Computed values

Compound, Space group, Case, Method, Calculated band gap [eV]
GeC, P42/mnm, on the lattice of SiC, DD-RSH-CAM, 3.14